Computed values

- LaLi₃ [Pm3̄m]: AM05 (remark: doubtful: the cell and its end members may not have kept one structure) alloy formation energy referenced to the Fm3̄m phases of lanthanum and lithium 299.6 meV/atom